Compound & Space group & System & Theory & Remark & Result \\
\hline
LaIr2Zn2B & P4/mmm & neutral Zn-on-B antisite, 24-atom cell & r2SCAN-L & - & average DOS within approximately ±0.4 eV of the Fermi level 0.334 states/eV per atom \\
Al4 Cu2 Ir1 Ni1 & Cmm2 & neutral Ni vacancy, 32-atom supercell & HSE06 & - & average DOS within approximately ±0.4 eV of the Fermi level 0.229 states/eV per atom \\
Nb1 Pt1 S3 Se1 & Pm & - & r2SCAN+rVV10 & - & average DOS within approximately ±0.4 eV of the Fermi level 0.393 states/eV per atom \\
Ga1 Ge1 Mn1 & P4/nmm & Zn-on-Ge substitution, 1/8 substitution & PBEsol & - & average DOS within approximately ±0.4 eV of the Fermi level 0.485 states/eV per atom; spin polarization near E$_F$ -26.79 %; net magnetic moment of the simulation cell (spin only) 14.91 μ_B; maximum local spin moment 1.975 μ_B \\
Al8 Cr4 Lu1 & I4/mmm & neutral Cr vacancy, 26-atom supercell & BLYP & doubtful & average DOS within approximately ±0.4 eV of the Fermi level 0.722 states/eV per atom; spin polarization near E$_F$ -6.95 %; net magnetic moment of the simulation cell (spin only) 2.943 μ_B; maximum local spin moment 1.659 μ_B \\
Al2 Hf1 Pd8 & Immm & neutral Al vacancy, 33-atom supercell & PBEsol & - & average DOS within approximately ±0.4 eV of the Fermi level 0.403 states/eV per atom \\
tetragonal YC2 & I4/mmm & S substituting for C, 3.12% S & HSE06 & - & average DOS within approximately ±0.4 eV of the Fermi level 0.220 states/eV per atom \\
Al5 Hf1 Ir1 & P4/mmm & Ta-on-Hf substitution, 1/4 substitution & r2SCAN+SOC & - & average DOS within approximately ±0.4 eV of the Fermi level 0.340 states/eV per atom \\
TiRh3 & Pm-3m & - & r2SCAN-L & - & average DOS within approximately ±0.4 eV of the Fermi level 0.883 states/eV per atom \\
Co3 Ru3 Ti1 W1 & P$\bar{4}$m2 & Zr-on-Ti substitution, 1/4 substitution & HSE06 & - & average DOS within approximately ±0.4 eV of the Fermi level 0.647 states/eV per atom \\
Mo3 Ru5 & P$\bar{6}$m2 & - & PBEsol & - & average DOS within approximately ±0.4 eV of the Fermi level 0.940 states/eV per atom \\
Ag5Se & P-62m & S substituting for Se, 1 in 6 & r2SCAN+rVV10 & - & average DOS within approximately ±0.4 eV of the Fermi level 0.207 states/eV per atom \\
6R-TaSe$_2$ & R3m & Pd-on-Ta substitution (site 2 of 2), 1/8 substitution & r2SCAN+D3(BJ) & - & average DOS within approximately ±0.4 eV of the Fermi level 0.335 states/eV per atom \\
Ge3SiC & Cm & B substituting for C (next to 3 Ge and 1 Si), 1 in 6 & HSE12 & - & average DOS within approximately ±0.4 eV of the Fermi level 0.059 states/eV per atom \\
D022 NbAl$_3$ & I4/mmm & Be-on-Al substitution (site 2 of 2), 1/27 substitution & HSE06 & - & average DOS within approximately ±0.4 eV of the Fermi level 0.173 states/eV per atom \\
Cr1 Pd3 Pt1 & Cm & - & r2SCAN & - & average DOS within approximately ±0.4 eV of the Fermi level 1.097 states/eV per atom; spin polarization near E$_F$ 47.48 %; polycrystalline shear modulus in the Voigt-Reuss-Hill approximation 52.99 GPa; aggregate Young's modulus Y (VRH) 145.0 GPa; maximum local spin moment 3.418 μ_B; energy of mixing ΔE$_{mix}$ (reference states: CrPd$_4$ and CrPt$_4$, both in space group I4/m) -14.28 meV/atom \\
Al1 Au1 & Pnma & - & optB88-vdW & - & average DOS within approximately ±0.4 eV of the Fermi level 0.252 states/eV per atom \\
ZrCuSn & P31m & - & PBEsol & - & average DOS within approximately ±0.4 eV of the Fermi level 0.474 states/eV per atom \\
As1 S1 & C2/m & - & optB88-vdW & - & average DOS within approximately ±0.4 eV of the Fermi level 0.120 states/eV per atom \\
Sr2TaNbO6 & P4/mmm & neutral Ta vacancy, 40-atom cell & PBEsol & - & average DOS within approximately ±0.4 eV of the Fermi level 0.145 states/eV per atom \\
In1 Pd7 Sb2 & I4/mmm & - & MVS & - & average DOS within approximately ±0.4 eV of the Fermi level 0.336 states/eV per atom \\
Pd & Fm-3m & - & WC & - & average DOS within approximately ±0.4 eV of the Fermi level 1.806 states/eV per atom \\
Au3 Ge1 & P6$_3$/mmc & - & PBEsol & - & average DOS within approximately ±0.4 eV of the Fermi level 0.323 states/eV per atom \\
Sc1 Se7 Y4 & Cm & neutral Se vacancy (site 4 of 7), 36-atom supercell & r2SCAN & - & average DOS within approximately ±0.4 eV of the Fermi level 0.257 states/eV per atom \\
C1 Ge15 & P1 & neutral Ge vacancy (site 2 of 15), 32-atom supercell & LDA & - & average DOS within approximately ±0.4 eV of the Fermi level 0.192 states/eV per atom \\
Ba1 Ni2 Si1 & P6$_3$/mmc & neutral Si vacancy, 32-atom supercell & HSE06 & - & average DOS within approximately ±0.4 eV of the Fermi level 0.490 states/eV per atom \\
Ir5 Mg1 Sc6 & C2/m & Mn-on-Ir substitution (site 1 of 3), 1/10 substitution & HSE03 & - & average DOS within approximately ±0.4 eV of the Fermi level 0.402 states/eV per atom \\
Au1 La2 Pt4 Sn3 & P$\bar{4}$m2 & neutral Pt vacancy (site 1 of 3), 30-atom supercell & PBEsol & - & average DOS within approximately ±0.4 eV of the Fermi level 0.565 states/eV per atom \\
Ga5 Ir1 Sc3 & P31m & - & LDA & - & average DOS within approximately ±0.4 eV of the Fermi level 0.387 states/eV per atom \\
B1 Co6 Hf2 & P4/mmm & neutral B vacancy, 36-atom supercell & PBEsol & - & average DOS within approximately ±0.4 eV of the Fermi level 0.999 states/eV per atom; spin polarization near E$_F$ -45.59 %; net magnetic moment of the simulation cell (spin only) 13.18 μ_B; maximum local spin moment 1.055 μ_B \\
B2 Fe5 Si1 & I4/mcm & Ag-on-Si substitution, 1/4 substitution & HISS & - & average DOS within approximately ±0.4 eV of the Fermi level 0.226 states/eV per atom; spin polarization near E$_F$ -17.73 %; net magnetic moment of the simulation cell (spin only) 52.58 μ_B; maximum local spin moment 3.020 μ_B \\
CuAl2-type Ta$_2$Ni & I4/mcm & In-on-Ni substitution, 1/8 substitution & r2SCAN+rVV10 & - & average DOS within approximately ±0.4 eV of the Fermi level 0.825 states/eV per atom \\